First-principles data

Formula  System  Method  Remark  Energy of the activated complex relative to the reactant in the gas phase [eV]
the reaction HCOOH* → COOH* + H* on Ru(10-15) precovered with 1.2 dmbd per nm²  1.69 nm² cell, dmbd: 2,3-dimethylbutadiene  r2SCAN+rVV10//rev-vdW-DF2  the same calculation in rev-vdW-DF2 missed its lab check on clean surfaces' barriers; any barrier to entering the layer is left out  -1.03